Calculations on the reaction O-[C3H9Si]* + Y(MeCp)3 → O-Y(MeCp)2* + [C3H9Si]MeCp (Y(MeCp)3 = tris(methylcyclopentadienyl)yttrium) at a full inhibitor layer of (dimethylamino)trimethylsilane (bound by SiMe3(NMe2) + H* → SiC3H9* + C2H7N; 2.8 per nm²) on amorphous SiO2 with 4.1 OH per nm² (1.45 nm² cell) with r2SCAN+rVV10 (remark: not checked against measurements; a spectator ligand has slipped on or left its metal; one patch of a glass that a learned potential made; the slab has a lower form) yield a reaction energy to the adsorbed products, relative to the separated reactants of 2.37 eV.
With transition-state theory on optB88-vdW//r2SCAN+rVV10, we obtain for H2O adsorbed on a full inhibitor layer of C6H6 (bound by C6H6 → C6H5* + ½ H2; 2.7 per nm²) on clean (110) facet of W (A = 1.48 nm², P = 10 Pa) (remark: r2SCAN+rVV10 missed its lab check on layers' densities and losses; includes a rearrangement of the surface) a log10(θ) at adsorption-desorption equilibrium for the intact molecule, 250 °C, reactions ignored of -10.4.
With rev-vdW-DF2//r2SCAN+rVV10, we obtain for the reaction RuCpEt(CO)2 → Ru(C5H5)Et(CO)* + CO* (RuCpEt(CO)2 = dicarbonyl(cyclopentadienyl)(ethyl)ruthenium) at a full inhibitor layer of aniline (bound by aniline → C6H6N* + ½ H2; 4.5 per nm²), less one molecule per cell, on bare TiN(100) (1.78 nm² cell) (remark: not checked against measurements) a reaction energy to the adsorbed products, relative to the separated reactants of 1.05 eV.
With r2SCAN+rVV10, we obtain for the reaction [C2H6N]* + MoO2Cl2 → Cl* + [C2H6N]MoO2Cl at a full inhibitor layer of (dimethylamino)trimethylsilane (bound by SiMe3(NMe2) + F* → C2H6N* + SiC3H9F; 2.5 per nm²) on amorphous HfO2 slab terminated by 6.7 F per nm² (1.19 nm² periodic slab model) (remark: not checked against measurements; from a constrained structure, not a true saddle; one patch of a glass that a learned potential made; the slab has a lower form) a transition-state level, with the zero of energy at the separated reactants of -0.11 eV and an activation energy from the adsorbed state of 1.26 eV.
With transition-state theory on r2SCAN+rVV10, we obtain for the reaction Ru(tmm)(CO)3 → Ru(tmm)(CO)2* + CO* (Ru(tmm)(CO)3 = tricarbonyl(trimethylenemethane)ruthenium) at a full inhibitor layer of 1,3-diisopropylimidazol-2-ylidene (bound by IiPr → C9H15N2* + ½ H2; 1.9 per nm²), less one molecule per cell, on clean (0001) facet of Ru (A = 1.57 nm², P = 10 Pa) (remark: not checked against measurements; a higher saddle may lie on the way; the product can fall back, so it assumes a further step that takes 1 s; with estimated vibrations) a lg(r_net / s⁻¹) per site, competing pathways excluded, T = 150 °C of 2.6, a lg(r_net / s⁻¹) per site, competing pathways excluded, T = 250 °C of 2.1 and a lg(r_net / s⁻¹) per site, competing pathways excluded, T = 350 °C of 1.8.
With optB88-vdW//r2SCAN+rVV10, we obtain for the reaction HfCp(NMe2)3 → C11H22HfN3* + H* (by C-H scission; HfCp(NMe2)3 = (cyclopentadienyl)tris(dimethylamido)hafnium) on clean (100) facet of Cu (1.01 nm² periodic slab model) (remark: r2SCAN+rVV10 missed its lab check on barriers; crowded by its periodic images) a transition-state level, with the zero of energy at the separated reactants of -0.07 eV.
With rev-vdW-DF2//r2SCAN+rVV10, we obtain for the reaction Ge-H* + SnCl4 → Ge-SnCl3* + HCl on Ge(100)-(2×1), with one H on each dimer atom (1.28 nm² cell) (remark: not checked against measurements) a reaction energy to the adsorbed products, relative to the separated reactants of -0.83 eV and a gaseous product desorption energy of 0.20 eV.
With transition-state theory on HSE06-D3(BJ)//r2SCAN+rVV10, we obtain for the reaction RuEt(CO)2* + H2 → RuH(CO)2* + C2H6 on amorphous Al2O3 with 7.2 OH per nm², carrying the product of O-H* + RuCpEt(CO)2 → O-RuEt(CO)2* + CpH (A = 1.11 nm², P = 10 Pa) (remark: not checked against measurements; a higher saddle may lie on the way; one patch of a glass that a learned potential made; the precursor's own reaction is doubtful; the slab has a lower form) an Arrhenius activation energy of the reaction from the adsorbed state at 250 °C of 0.48 eV, a log10 of the rate constant from the adsorbed state in s⁻¹ at 250 °C of 5.2, a log10 of the rate constant of the reverse reaction in s⁻¹ at 250 °C of 2.5 and a decadic logarithm of the reaction probability per incident molecule at 250 °C of -7.4.